{"compound": "lithium indium telluride", "space_group": "P3m1", "method": "DFT-PBEsol", "formation energy from the elements [eV per atom]": -0.51}
{"compound": "TiP2S6", "space_group": "Fdd2", "method": "DFT-PBEsol", "formation energy from the elements [eV per atom]": -0.61}